Computed values

* BeInAlS4 (space group I-4): r²SCAN shear modulus 31 GPa, Young's modulus 78 GPa
* Pt2AuO6 (space group P42/mnm): r²SCAN formation energy -0.33 eV/atom
* Co4Cr2O9 (space group P321, trigonal): r²SCAN density 6.08 g/cm³, energy above competing phases 20 meV/atom, cohesive energy 5.11 eV/atom
* LiCu3Ge2O6 (space group R-3c, rhombohedral), temperature: 300: r²SCAN lattice thermal conductivity in its best direction at 300 K by the Boltzmann equation in r2SCAN 14.55 W/(m K), mean lattice thermal conductivity with one isotope of each element at 300 K by the Boltzmann equation in r2SCAN 14.42 W/(m K), share of the heat-carrying phonons' scattering that is by four-phonon collisions at 300 K by the Boltzmann equation in r2SCAN 14.0 %, free path beyond which half of the heat is carried at 300 K by the Boltzmann equation in r2SCAN 87.6 nm, lattice thermal conductivity along a at 300 K by the Boltzmann equation in r2SCAN 14.55 W/(m K), lattice thermal conductivity along b at 300 K by the Boltzmann equation in r2SCAN 14.55 W/(m K)